Computed values

Compound  Symmetry  System  Theory  Remark  Result
CaFe2Al3 intermetallic  Cmcm  neutral Al vacancy (V_Al) (7-fold site), 24-atom simulation cell  WC  -  near-Fermi-level density of states (DOS, window half-width ≈ 0.4 eV) 0.770 states/eV per atom; spin polarization near the Fermi level -31.25 %; total spin moment ms of the cell 13.21 Bohr magnetons; highest spin magnetic moment among all atomic sites 2.000 Bohr magnetons
tantalum niobium nitride Ta3NbN4  Imm2  (100) surface plane, 4.4 Å thick film  DFT (PBEsol)  -  average nearest-neighbor distance ⟨dNN⟩ 2.096 Å; height difference between the highest and lowest nuclei in the film 2.795 Å; shortest nearest-neighbor distance 2.040 Å
NiAs-type MgTe  P63/mmc  Bi substituting for Mg, 1 in 24  DFT-LDA  doubtful: it includes the strain energy of another functional's geometry  ΔE_sub 2.48 eV
Ca3Pt2Ni7 intermetallic  R-3m  neutral Ni vacancy (V_Ni) (7-fold site), 36-atom simulation cell  HSE12  -  near-Fermi-level density of states (DOS, window half-width ≈ 0.4 eV) 0.216 states/eV per atom; spin polarization near the Fermi level 10.66 %; total spin moment ms of the cell 15.09 Bohr magnetons; highest spin magnetic moment among all atomic sites 0.942 Bohr magnetons
BaZnSn2 intermetallic  Cmcm  (001) surface plane, 4.7 Å thick film  DFT (PBEsol)  -  electron work function 3.67 eV
L12 TiPt3  -  Ce-on-Ti substitution (Ce_Ti), 1 of 8 replaced  DFT (PBEsol)  -  near-Fermi-level density of states (DOS, window half-width ≈ 0.4 eV) 1.035 states/eV per atom
Ag2Cu3Al2 intermetallic  R3m  neutral Ag vacancy (V_Ag) (next to 9 Ag and 3 Cu), supercell size: 28 atoms, reference: pure elements  PET-OMAD-S (machine-learned potential)  -  energy of formation 0.94 eV
magnesium chromium nickel oxide Mg6CrNiO8  P4/mmm  neutral Ni antisite on the Mg site (Ni_Mg) (site 2 of 3), 32-atom simulation cell  HISS  -  total spin moment ms of the cell 13.75 Bohr magnetons; highest spin magnetic moment among all atomic sites 3.314 Bohr magnetons